When the band of the bend of GeH bonded to three Ge (6 modes per cell) at the reacting site before the step Ge-H* + MoO2Cl2 → Ge-MoO2Cl* + HCl on Ge(100)-(2×1) with the dangling bond of each dimer atom saturated by H (1.3 nm² per periodic cell) is calculated with PBEsol (remark: not checked against measurements), the out-of-plane IR intensity per cell is 0.7 km/mol.
We ran PBEsol on the band of the umbrella of CH3 bonded to Si (2 modes per cell) at the reacting site after the step SiMe3(NMe2) → SiMe3* + NMe2* on bare β-Si3N4(0001) (1.5 nm² cell) (remark: not checked against measurements; the product may have lower forms) and found that its out-of-plane IR intensity per cell is 16 km/mol.
We ran rev-vdW-DF2 on the band of the bend of CH bonded to two C and Ru (mixed with the C-C stretch of CH bonded to two C and Ru; twist of CH2 bonded to two C; the 2nd highest in wavenumber of 5 such; 4 modes per cell) at the reacting site after the step Ru(EtCp)2 → C14H17Ru* + H* (Ru(EtCp)2 dissociates at a C-H bond of an ethyl's CH3) on bare Ir(111) (1.0 nm² cell) (remark: not checked against measurements; the product may have lower forms) and found that its out-of-plane IR intensity per cell is 1.2 km/mol.
We ran r2SCAN+rVV10 on the band of the symmetric Al-Mo stretch of Mo bonded to four Al, two Cl and O (mixed with the motion of the slab's own bonds; Mo-Cl stretch of Cl bonded to Mo; one mode per cell) at the reacting site after the step MoO2Cl2 → MoOCl2* + O* on Al(111) (clean) (1.1 nm² per periodic cell) (remark: not checked against measurements; the product may have lower forms; less sure, as it couples to atoms that were held) and found that its out-of-plane IR intensity per cell is 1.6 km/mol.
We ran PBEsol on the band of the rock of CH3 bonded to two Al (the lower in wavenumber of 2 such; one mode per cell) at the reacting site after the step O-SiMe3* + Al2Me6 → O-Al2Me5* + SiMe4 (earlier: SiMe3(NMe2) binds at O-H and loses NMe2 as HNMe2) on α-cristobalite SiO2(101) with 4.9 single silanols per nm² (1.6 nm² cell) (remark: not checked against measurements; the product may have lower forms) and found that its out-of-plane IR intensity per cell is 43 km/mol.
When the band of the antisymmetric C-H stretch of CH3 bonded to C (the higher in wavenumber of 2 such; one mode per cell) at the reacting site after the step ZnEt2 → ZnEt* + Et* on Ru(0001), with a quarter layer of O in hcp hollows (2×2) (1.0 nm² per periodic cell) is calculated with rev-vdW-DF2 (remark: not checked against measurements; the product may have lower forms), the out-of-plane IR intensity per cell is 0.1 km/mol.
We ran r2SCAN+rVV10 on the band of the bend of OH bonded to two Al (the 2nd highest in wavenumber of 3 such; one mode per cell) at the reacting site before the step O-H* + HfCl4 → O-HfCl3* + HCl on amorphous Al2O3 with 7.2 OH per nm² (1.1 nm² cell) (remark: not checked against measurements; one small patch, and a learned potential made the glass; other bonds also changed, which the equation doesn't show) and found that its out-of-plane IR intensity per cell is 51 km/mol.
When the band of the O-H stretch of weakly hydrogen-bonded OH bonded to Ga (one mode per cell) at the reacting site before the step O-H* + O-ZnEt* → (O)2Zn* + C2H6 (earlier: ZnEt2 binds at O-H and loses Et as C2H6) on amorphous InGaZnO4 with 6.9 OH per nm² (1.2 nm² cell) is calculated with r2SCAN+rVV10 (remark: not checked against measurements; one small patch, and a learned potential made the glass), the out-of-plane IR intensity per cell is 0.6 km/mol.
When the band of the C-B stretch of BH2 bonded to C and Si (mixed with the Si-C stretch of C bonded to B and three Si; one mode per cell) at the reacting site after the step BH3(g) → BH2* + H* (at the two atoms of one dimer (bare Si and bare C)) on clean Si(001)-2×1 (2.4 nm² cell) is calculated with rev-vdW-DF2 (remark: not checked against measurements; the product may have lower forms), the out-of-plane IR intensity per cell is 10 km/mol.
When the band of the scissor of PH2 bonded to Si (one mode per cell) at the reacting site after the step PH3(g) → PH2* + H* (at the two atoms of one dimer (bare Si and bare Si)) on clean Si0.25Ge0.75(001)-2×1 (2.5 nm² per periodic cell) is calculated with r2SCAN+rVV10 (remark: not checked against measurements; the product may have lower forms), the out-of-plane IR intensity per cell is 2.9 km/mol.
When the band of the O-H stretch of hydrogen-bonded OH bonded to two Hf (the lower in wavenumber of 2 such; one mode per cell) at the reacting site after the step O-H* + Si2Cl6 → O-Si(SiCl3)Cl2* + HCl (SiCl3 = trichlorosilyl) on hydroxylated (-111) face of monoclinic-phase HfO2 with singly coordinated OH at 2.3 nm⁻² and bridging OH at 2.3 nm⁻² (1.3 nm² per periodic cell) is calculated with PBEsol (remark: not checked against measurements; the product may have lower forms), the out-of-plane IR intensity per cell is 17 km/mol.
We ran r2SCAN+rVV10 on the band of the antisymmetric Mo-N stretch of NH bonded to two Mo and N (mixed with the skeletal bend at NH bonded to two Mo and N; one mode per cell) at the reacting site after the step N2H4 → NHNH2* + H* (N2H4 dissociates at a bond to H) on Mo(110) with a (2×1) half-layer of O in threefold hollows (1.1 nm² per periodic cell) (remark: not checked against measurements; the product may have lower forms) and found that its out-of-plane IR intensity per cell is 0.0 km/mol.